Computed values

Q: What does SevenNet-0 (machine-learned potential) give for NaRb₂TlI₆ [#148]?
A: The volume is 47 Å³/atom.